Computed values

Compound & Space group & System & Method & Remark & Surface energy per unit area [J m⁻²] & measured \\
\hline
titanium gallium arsenide Ti$_{2}$GaAs$_{3}$ & P-6m2 & (11-20)-oriented surface, 5.4 Å film & PET-OMAD-S (machine-learned potential) & - & 1.05 & - \\
V2AlC MAX phase & P63/mmc & (10-10) surface, 5.0 Å film & r2SCAN & - & 2.99 & - \\
scandium tantalum boride ScTaB$_{2}$ & Pmn2$_{1}$ & (110)-oriented surface, 8.4 Å film & PBEsol & - & 2.88 & - \\
hafnium molybdenum arsenide HfMoAs$_{4}$ & Cm & (010)-oriented surface, 6.7 Å film & optB88-vdW & doubtful: it includes the strain energy of another functional's geometry & 1.54 & - \\
AlB$_{2}$P$_{2}$As(11-20) surface & P3m1 & 7.0 Å film & PET-OMAD-S (machine-learned potential) & - & 1.06 & - \\
titanium dioxide(B) & C2/m & (100)-oriented surface, 5.9 Å film & rigid-ion Morse (force field) & - & 1.02 & TiO2 (rutile, P42/mnm): mean surface energy = 2.2 J/m² (surface enthalpy) \\
rutile-type calcium bromide(001) surface & P4$_{2}$/mnm & 6.6 Å film & SCAN & doubtful: it includes the strain energy of another functional's geometry & 0.42 & - \\
indium gallium nitride InGaN$_{2}$ & P3m1 & (11-20)-oriented surface, 8.4 Å film & WC & doubtful: it includes the strain energy of another functional's geometry & 1.41 & - \\
Nb-Al compound NbAl & P-6m2 & (11-20)-oriented surface, 10.3 Å film & PBEsol & doubtful: it includes the strain energy of another functional's geometry & 1.98 & - \\
Ge3C & P-6m2 & (11-20) surface, 5.4 Å film & LDA & doubtful: it includes the strain energy of another functional's geometry & 0.51 & - \\
B$_{3}$N$_{2}$P(100) surface & Imm2 & 4.1 Å film & PET-OMat-S+D3(BJ) (machine-learned potential) & - & 1.95 & - \\
Au-Be compound AuBe & P2$_{1}$3 & (001)-oriented surface, 4.7 Å film & PBEsol+D3(BJ) & doubtful: it includes the strain energy of another functional's geometry & 2.13 & - \\